First-principles data

GaBO3(10-11) covered by RuO2(100) by r2SCAN+rVV10 with HSE06 band edges (remark: this method failed a lab check: a barrier's change between two metals on one substrate) → Φ_Bn 3.26 eV, Φ_Bp 3.05 eV
rhombohedral LaAlO3(11-20) covered by NiB(010) by r2SCAN+rVV10 with HSE06 band edges (remark: this method failed a lab check: a barrier's change between two metals on one substrate) → Φ_Bn 1.83 eV, Φ_Bp 3.42 eV
Rh(001) deposited on layered boron nitride-type BN(0001) by r2SCAN+rVV10 with HSE06 band edges → Φ_Bn 3.10 eV
Eu/Si(110) interface by r2SCAN with HSE06 band edges → Φ_Bn 0.58 eV, Φ_Bp 0.54 eV